Ru2CoCu (space group P-6m2); LDA (remark: doubtful: it includes the strain energy of another functional's geometry); enthalpy of formation 0.24 eV per atom